DFT results

Crystal & Space group & System & Method & Remark & Result \\
\hline
In4Bi2Se9 & #2 & - & r²SCAN+D3(BJ) & - & theoretical E_g^dir 1.269 eV \\
Ag2PuCl6 & #12 & - & PET-OMat-S (machine-learned potential) & - & volume 30 A^3/atom \\
MoNi5Si6 & #99 & - & PET-OMat-S (machine-learned potential) & - & wavenumber of the lowest-lying optical phonon at the Brillouin zone centre (negative if imaginary) 87.60 1/cm \\
K3AsP2 & #15 & uniaxial [100] strain of +1.6% & DFT (PBEsol) & - & energy relative to the unstrained structure 0.100 meV per atom; uniaxial normal stress (compression negative) 0.086 GPa \\
V2WMoS8 & #44 & - & DFT-LDA & - & electronic DOS in a window of about ±0.4 eV centered on the Fermi energy 0.409 states/eV per atom; maximum site-projected spin moment 0.000 μB \\
LaAlSiO5 & C2/c & - & DFT (r2SCAN) & doubtful & harmonic mean of the directional hole effective masses 3.134 m_e \\
Ta4N5 & I4/m & -3% biaxial strain in the (100) plane & PET-OMAD-S (machine-learned potential) & - & energy relative to the unstrained structure 45.12 meV per atom; average in-plane normal stress (+ tensile, − compressive) -23.04 GPa \\
PtPdSb4 & #166 & - & DFT (r2SCAN) & - & volume 24 A^3/atom \\
Zr2Nb2Cr6CoNi & #10 & - & SCAN+rVV10 & - & theoretical VBM–CBM gap 0.0 eV \\
CoAl2SO8 & #65 & -0.8% isotropic strain within the (001) plane & hybrid DFT (HSE06) & - & magnetic moment per atom 0.1 Bohr magnetons per atom \\
Zr2TiPt4Si4 & #71 & uniaxial [010] strain of -2.4% & DFT (r2SCAN) & - & volume 16 A^3/atom \\
GeBi6Te10 & R-3m & -3.6% biaxial strain in the (0001) plane & GFN1-xTB (tight binding) & - & volume 29 A^3/atom \\